Computed values

InGaZnO4 (amorphous, low density, 5.53 g/cm³), O atom (bonded to 1 In, 1 Ga and 1 Zn; 3.28 Å from the defect) at interstitial H (charge -1; as H on metal; nearest metals In at 1.9 Å, In at 2.3 Å, Ga at 3.2 Å, In at 3.2 Å and In at 3.3 Å) / r2SCAN meta-GGA (remark: such values missed their lab check; a learned potential made the glass; usually not the lowest form at this charge) / ¹⁷O quadrupole coupling constant (C_Q): 5.89 MHz / electric field gradient asymmetry parameter: 0.35